DFT results

Crystal & Symmetry & Case & Theory & Remark & Result \\
\hline
otherwise Cl-passivated Ge(001)-2×1 surface & - & reaction C2H2(g) → C2H2* (addition to dangling bonds; one C atom bonds to each site) at the two atoms of one dimer (bare Ge and bare Ge), 2.56 nm² slab cell & r²SCAN+rVV10 & - & TS bond distance C-Ge, shorter of the two bonds formed in the reaction 2.10 Å; distance between C and Ge at the transition state, the longer of two bonds the reaction forms 2.98 Å; lower limit of the transition-state imaginary frequency 175 cm⁻¹ \\
amorphous In-Ga mixed oxide with a molar In-to-Ga ratio of 1:2 & - & Ga atom (bonded to 4 O; to 5 O without the defect; 2.19 Å from the defect) at an O vacancy (charge +2; the missing O was bonded to 1 In and 2 Ga; nearest metals In at 2.1 Å, Ga at 2.2 Å, Ga at 2.4 Å, Ga at 3.0 Å and Ga at 3.7 Å) & LAK on r²SCAN geometries & such values missed their lab check; a learned potential made the glass; includes a lasting rearrangement of the glass & nuclear quadrupole coupling constant C_Q of ⁷¹Ga 25.7 MHz \\
Sn-doped GaAs (F-43m, 6.9×10²⁰ cm⁻³, 3.12% of As sites substituted) & - & neutral dopants in a periodic supercell, undoped r2SCAN lattice parameters, without SOC & TASK on r²SCAN geometries & the same calculation in HSE06 missed its lab check & calculated shift in band-gap energy when the undoped host is given as many holes, balanced by a uniform negative background charge 0.009 eV; absorption-edge upshift ΔE (undoped host + jellium, same hole concentration p) 0.429 eV; optical effective mass of the undoped host with the same number of holes in a jellium background 0.402 m₀; bare plasma frequency ω$_{p}$ of the pristine host at equal hole density in a uniform neutralising background 1.54 eV \\
bare GaP(110) & - & etch step *GaCl + Cl2(g) → *GaCl-Cl + Cl (on 1 P), where Cl is shared with Ga (Cl2 splitting its Cl-Cl bond; once the site has reacted with 1 Cl2), 1.25 nm² cell & r²SCAN+rVV10 & - & Δμ$_{z}$ per cell (surface with adsorbed products − initial surface, z pointing out of the surface) 0.04 e Å \\
hexagonal La$_{2}$O$_{3}$ & #164 & F substitutional on O paired with a Ge substitutional on La (FO–GeLa), S = 1/2 center of charge -1 and roughly C1 symmetry, on the O site coordinated by 4 La at 2.39 Å on average & PBEsol on HSE06 geometries & this charge is never the stable one & total spin population on the F atoms 0.01 electrons; total spin population on the Ge atoms 0.43 electrons; total spin population on the La atoms 0.21 electrons; total spin population on the O atoms 0.35 electrons \\
Si & - & substitutional Pt atom paired with an interstitial Na atom ($\mathrm{Pt_{Si}}$–$\mathrm{Na_{i}}$), charge +1, atom: Na with 9 Si at 2.50 to 2.79 Å and 1 Pt at 2.68 Å, part of the defect & PBEsol ΔSCF on r²SCAN geometries & such values missed their lab check, which had only other elements; the ground state's spin is unsure; one k-point can split like atoms by about 0.3 eV & ΔE$_{B}$(Na 1s) relative to Na_i (q = +1) -0.37 eV \\
clean Al(111) single-crystal surface & - & ordered monolayer of the thiol C18H38S (R-SH → RS* + ½ H2, R = octadecyl), grafting density 3.63 molecules/nm², 1 per simulation cell & r²SCAN+rVV10 on rev-vdW-DF2 geometries & not checked against measurements & work function of the surface without the monolayer 4.17 eV \\
polar orthorhombic (Pca21) ZrO2 with Gd on 12.5% of the cation sites and compensating vacancies on 3.12% of the O sites & - & clamped to the polar phase's (111) plane at +2% biaxial strain, in its own lowest orientation, one quasi-random Zr28Gd4O62 cell & DFT-r2SCAN & not checked against measurements; the polar phase is strongly distorted; a more distorted form of the stress-free polar phase is lower; the best-oriented polar phase is strongly distorted & energy relative to the polar orthorhombic Pca2_1 film 0.0 meV per formula unit \\